DFT results

When MoRhIr6 (space group P-6m2) is calculated with r2SCAN meta-GGA, the optical reflectivity R at 450 nm is 65 %, the optical reflectivity R at 550 nm is 65 %, the optical reflectivity R at 633 nm is 65 % and the optical reflectivity R at 650 nm is 64 %.
We ran r2SCAN meta-GGA on MgPtZn (space group Amm2) and found that its optical reflectivity R at 450 nm is 55 %, its optical reflectivity R at 550 nm is 61 %, its optical reflectivity R at 633 nm is 67 % and its optical reflectivity R at 650 nm is 68 %.
We ran r2SCAN meta-GGA on LaIrSi (space group P213) and found that its optical reflectivity R at 450 nm is 46 %, its optical reflectivity R at 550 nm is 51 %, its optical reflectivity R at 633 nm is 52 % and its optical reflectivity R at 650 nm is 53 %.
When Ho2In (space group P63/mmc) is calculated with r2SCAN meta-GGA, the optical reflectivity R at 450 nm is 43 %, the optical reflectivity R at 550 nm is 47 %, the optical reflectivity R at 633 nm is 51 % and the optical reflectivity R at 650 nm is 52 %.
We ran r2SCAN meta-GGA on YNi12B6 (space group R-3m) and found that its optical reflectivity R at 450 nm is 47 %, its optical reflectivity R at 550 nm is 54 %, its optical reflectivity R at 633 nm is 58 % and its optical reflectivity R at 650 nm is 59 %.
We ran r2SCAN meta-GGA on Fe3SnGe2 (space group P6/mmm) and found that its optical reflectivity R at 450 nm is 48 %, its optical reflectivity R at 550 nm is 49 %, its optical reflectivity R at 633 nm is 52 % and its optical reflectivity R at 650 nm is 53 %.
When Fe5Co2 (space group R-3m) is calculated with r2SCAN meta-GGA, the optical reflectivity R at 450 nm is 52 %, the optical reflectivity R at 550 nm is 52 %, the optical reflectivity R at 633 nm is 54 % and the optical reflectivity R at 650 nm is 55 %.
We ran r2SCAN meta-GGA on PaNiRh2 (space group P4/mmm) and found that its optical reflectivity R at 450 nm is 49 %, its optical reflectivity R at 550 nm is 47 %, its optical reflectivity R at 633 nm is 47 % and its optical reflectivity R at 650 nm is 47 %.
We ran r2SCAN meta-GGA on Na2HgPb (space group F-43m) and found that its optical reflectivity R at 450 nm is 61 %, its optical reflectivity R at 550 nm is 70 %, its optical reflectivity R at 633 nm is 58 % and its optical reflectivity R at 650 nm is 56 %.
We ran r2SCAN meta-GGA on NiCu4Au (space group C2/m) and found that its optical reflectivity R at 450 nm is 58 %, its optical reflectivity R at 550 nm is 65 %, its optical reflectivity R at 633 nm is 67 % and its optical reflectivity R at 650 nm is 68 %.
When MgCu2Si (space group Cmcm) is calculated with r2SCAN meta-GGA, the optical reflectivity R at 450 nm is 45 %, the optical reflectivity R at 550 nm is 62 %, the optical reflectivity R at 633 nm is 58 % and the optical reflectivity R at 650 nm is 59 %.
We ran r2SCAN+rVV10 on BaSnSe2F (space group P4/nmm) and found that its optical reflectivity R at 450 nm is 30 %, its optical reflectivity R at 550 nm is 30 %, its optical reflectivity R at 633 nm is 29 % and its optical reflectivity R at 650 nm is 28 %.
When Sr2Ca2Zn3 (space group R-3m) is calculated with r2SCAN meta-GGA, the optical reflectivity R at 450 nm is 54 %, the optical reflectivity R at 550 nm is 55 %, the optical reflectivity R at 633 nm is 60 % and the optical reflectivity R at 650 nm is 61 %.
When Ba4AgIn (space group P4/mmm) is calculated with r2SCAN meta-GGA, the optical reflectivity R at 450 nm is 35 %, the optical reflectivity R at 550 nm is 46 %, the optical reflectivity R at 633 nm is 52 % and the optical reflectivity R at 650 nm is 52 %.
When ScPt2Au (space group P4/mmm) is calculated with r2SCAN meta-GGA, the optical reflectivity R at 450 nm is 70 %, the optical reflectivity R at 550 nm is 66 %, the optical reflectivity R at 633 nm is 64 % and the optical reflectivity R at 650 nm is 63 %.
When ZnPtRh2O6 (space group Cmmm) is calculated with r2SCAN meta-GGA, the optical reflectivity R at 450 nm is 32 %, the optical reflectivity R at 550 nm is 29 %, the optical reflectivity R at 633 nm is 22 % and the optical reflectivity R at 650 nm is 21 %.